DFT-r2SCAN predicts that N(O) in InGaZnO4 (P2/m, No. 10) (Ga and Zn ordered in rows, charge 0, Cs symmetry, atom: the defect's N, with 2 Ga and 1 Zn as neighbours) has a largest principal self-force constant with all other atoms frozen of 21.4 eV/Å², an on-site force constant along the intermediate principal axis (all other atoms fixed) of 17.6 eV/Å² and a self-force constant along the softest principal axis with the rest of the lattice frozen of 6.98 eV/Å².